Computed values

Calculations on Si-site Fe (Fe_Si) in 4H-SiC (4H polytype, Si(h) site, q = 0, defect concentration 1×10²⁰ cm⁻³) with HSE06 (partly with r2SCAN force constants) + T-matrix and Boltzmann transport (remark: the same calculation in r2SCAN missed its lab check; from a small supercell, whose images affect the defect strongly) yield an average inverse relaxation time for phonon-defect scattering at 2 THz of 0.12 ns⁻¹, an average inverse relaxation time for phonon-defect scattering at 3 THz of 0.69 ns⁻¹, an average inverse relaxation time for phonon-defect scattering at 4 THz of 2.9 ns⁻¹, an average inverse relaxation time for phonon-defect scattering at 6 THz of 55 ns⁻¹, an average inverse relaxation time for phonon-defect scattering at 8 THz of 130 ns⁻¹ and an average inverse relaxation time for phonon-defect scattering at 12 THz of 64 ns⁻¹.